Within DD-PBE0, O_i in a-InGaZnO4 (at a site where it rests at charge 0 as a peroxide ion, with O bonded to Zn at 1.94 Å, In at 2.19 Å, and O bonded to In at 2.16 Å, In at 2.20 Å, In at 2.30 Å) (remark: a learned potential made the glass; not checked against measurements, and a related check on crystals missed; a single hole may be bound too weakly; one site in one model) is found to have a (0/-1) acceptor level below the conduction band of 0.85 eV, a (-1/-2) double acceptor level below the conduction band of 1.41 eV, a (0/-1) acceptor level above the valence band of 2.68 eV and a (-1/-2) double acceptor level above the valence band of 2.12 eV.
Within HSE06 (relaxed in HSE06), an O vacancy holding two H in amorphous Ga-Zn oxide (Ga:Zn = 5:1) (mean over sites) (remark: a learned potential made the glass; not checked against measurements; the RPA puts such levels lower in energy) is found to have a (+2/0) transition level below the conduction band of 0.15 eV and an Ec − E(+2/0), both charge states taken after any downhill hop of 0.28 eV.
Within DD-PBE0, N on O's site in amorphous In-Ga-Zn oxide (In:Ga:Zn = 1:1:2) (at an O site originally bonded to Ga at 1.88 Å, Zn at 2.02 Å, Zn at 2.07 Å, Zn at 2.08 Å) (remark: a learned potential made the glass; not checked against measurements, and a related check on crystals missed; one site in one model; may include the glass's own relaxation; includes a lasting rearrangement of the glass) is found to have a (+1/-1) transition level below the conduction band of 2.01 eV and a (+1/-1) transition level above the valence band of 1.56 eV.
an intact O2 molecule in the interstitial space of amorphous In–Ga–Zn oxide (In/Ga/Zn = 10/1/1) (at a site beside a void where it rests at charge 0 as a triplet O2 molecule, with O bonded to no metal, and O bonded to no metal) was studied in DD-PBE0 (remark: a learned potential made the glass; not checked against measurements, and a related check on crystals missed; one site in one model; includes a lasting rearrangement of the glass), where its (0/-2) transition level below the conduction band equals 0.45 eV and its (-1/-2) double acceptor level below the conduction band equals 0.27 eV.